Calculated properties

With LDA, we obtain for RbKS$_5$ (space group Cm, monoclinic) a computed electronic band gap of 1.28 eV.